{"compound": "TaVC2", "space_group": "I41/amd", "system": "(100) surface", "method": "r2SCAN meta-GGA", "surface energy σ [J/m²]": 1.56}
{"compound": "Hf-Ta-W compound Hf2TaW3", "space_group": "R-3m", "system": "(10-11) surface plane", "method": "r2SCAN meta-GGA", "surface energy σ [J/m²]": 3.10}
{"compound": "Li3Sr4CuAs4 (lithium strontium copper arsenide)", "space_group": "P6_3/mmc", "system": "(11-22) surface plane", "method": "r²SCAN+rVV10", "surface energy σ [J/m²]": 0.93}
{"compound": "Sr4As2O", "space_group": "P4/nmm", "system": "(001) surface plane", "method": "r2SCAN meta-GGA", "surface energy σ [J/m²]": 0.51}
{"compound": "Sr2PtBON", "space_group": "P4/nmm", "system": "(001) surface plane", "method": "r²SCAN+rVV10", "surface energy σ [J/m²]": 0.82}
{"compound": "Co2ZnGa4Ge (cobalt zinc gallium germanide)", "space_group": "P2", "system": "(110) surface plane, spin-unpolarized", "method": "r²SCAN+rVV10", "surface energy σ [J/m²]": 1.34}
{"compound": "Zr2MoBCN", "space_group": "Cmcm", "system": "(010) surface", "method": "r2SCAN meta-GGA", "surface energy σ [J/m²]": 1.23}
{"compound": "La7Sc8ThO24 (lanthanum scandium thorium oxide)", "space_group": "Pm", "system": "(110) surface plane", "method": "r2SCAN meta-GGA", "surface energy σ [J/m²]": 1.20}
{"compound": "SrSn2O3 (strontium tin oxide)", "space_group": "Pcca", "system": "(010) surface plane", "method": "r²SCAN+rVV10", "surface energy σ [J/m²]": 0.08}
{"compound": "Zn2PdO4 (zinc palladium oxide)", "space_group": "Cmmm", "system": "(041) surface plane", "method": "r2SCAN meta-GGA", "surface energy σ [J/m²]": 1.18}
{"compound": "LiAgRe2O8 (lithium silver rhenium oxide)", "space_group": "I-4", "system": "(101) surface plane", "method": "r2SCAN meta-GGA", "surface energy σ [J/m²]": 0.15}
{"compound": "Zn12Sn5Si7N24", "space_group": "P1", "system": "(2-10) surface", "method": "r2SCAN meta-GGA", "remark": "may be polar", "surface energy σ [J/m²]": 1.79}
{"compound": "AgCd3InTeSe4", "space_group": "Cm", "system": "(100) surface", "method": "r²SCAN+rVV10", "surface energy σ [J/m²]": 0.50}
{"compound": "Ca-La-Cu compound CaLa2Cu6", "space_group": "P6/mmm", "system": "(30-32) surface plane", "method": "r2SCAN meta-GGA", "surface energy σ [J/m²]": 1.01}
{"compound": "Pt3Ga2Si4", "space_group": "P4/mbm", "system": "(111) surface", "method": "r2SCAN meta-GGA", "surface energy σ [J/m²]": 1.06}
{"compound": "Ti2Pt2AlSb (titanium platinum aluminum antimonide)", "space_group": "P-4m2", "system": "(103) surface plane", "method": "r2SCAN meta-GGA", "remark": "may be polar", "surface energy σ [J/m²]": 1.80}
{"compound": "AcNiC2 (actinium nickel carbide)", "space_group": "P4_1", "system": "(113) surface plane, spin-unpolarized", "method": "r2SCAN meta-GGA", "surface energy σ [J/m²]": 0.90}
{"compound": "Ra2InSb2F", "space_group": "P42/mcm", "system": "(100) surface", "method": "r²SCAN+rVV10", "surface energy σ [J/m²]": 0.54}
{"compound": "y-YDS", "system": "(011) surface plane", "method": "r2SCAN meta-GGA", "surface energy σ [J/m²]": 1.17}
{"compound": "Ba7Bi2Te4 (barium bismuth telluride)", "space_group": "P1", "system": "(1-10) surface plane", "method": "r²SCAN+rVV10", "remark": "may be polar", "surface energy σ [J/m²]": 0.58}
{"compound": "Ca4Al6O12(O2)", "space_group": "Fmm2", "system": "(100) surface", "method": "r2SCAN meta-GGA", "remark": "may be polar", "surface energy σ [J/m²]": 1.54}
{"compound": "TiFeCo2", "space_group": "P4/mmm", "system": "(110) surface", "method": "r2SCAN meta-GGA", "surface energy σ [J/m²]": 2.43}
{"compound": "Ge2TeSe", "space_group": "R3m", "system": "(10-17) surface plane", "method": "r²SCAN+rVV10", "surface energy σ [J/m²]": 0.38}
{"compound": "In16SnSe7S16", "space_group": "Cmm2", "system": "(100) surface plane", "method": "r2SCAN meta-GGA", "remark": "perhaps lowered by a distortion", "surface energy σ [J/m²]": 0.44}
{"compound": "Ta2V3S8 (tantalum vanadium sulfide)", "space_group": "C2/m", "system": "(100) surface plane", "method": "r2SCAN meta-GGA", "surface energy σ [J/m²]": 0.71}
{"compound": "LiCuZnTe2 (lithium copper zinc telluride)", "space_group": "P-4m2", "system": "(100) surface plane", "method": "r2SCAN meta-GGA", "surface energy σ [J/m²]": 0.31}
{"compound": "Sc15Zr21B4C36", "space_group": "Cm", "system": "(001) surface plane", "method": "r2SCAN meta-GGA", "surface energy σ [J/m²]": 1.47}
{"compound": "K-Ag compound K2Ag", "space_group": "P6_3/mmc", "system": "(21-30) surface plane", "method": "r²SCAN+rVV10", "surface energy σ [J/m²]": 0.06}
{"compound": "kesterite AZTS", "system": "(213) surface plane", "method": "r2SCAN meta-GGA", "remark": "may be polar", "surface energy σ [J/m²]": 0.54}
{"compound": "CdBeSiS4", "space_group": "I-4", "system": "(001) surface plane", "method": "r²SCAN+rVV10", "surface energy σ [J/m²]": 0.61}
{"compound": "Zr-W-Cu compound ZrW4Cu", "space_group": "P4/nmm", "system": "(001) surface plane", "method": "r2SCAN meta-GGA", "surface energy σ [J/m²]": 1.85}
{"compound": "Ba6AgS5 (barium silver sulfide)", "space_group": "P-3m1", "system": "(01-14) surface plane", "method": "DFT (PBEsol)", "surface energy σ [J/m²]": 0.34}